DFT results

ωB97X-D3(BJ) gives the reactant-side complex (gas-phase insertion, TiF₄ + SiHCl → Ti(SiHClF)F₃) (calculated as a singlet) a Ti-F internuclear distance for the bond broken in going from reactants to products of 2.08 angstrom, a Mayer bond order of the Ti–F bond broken in the reaction of 0.33, a r_Ti–Si (bond formed during the reaction) of 3.20 angstrom, a Mayer bond order (MBO) of the Ti–Si bond created during the reaction of 0.03, a r_Si–F (bond formed during the reaction) of 1.77 angstrom and a Mayer bond order (MBO) of the Si–F bond created during the reaction of 0.65.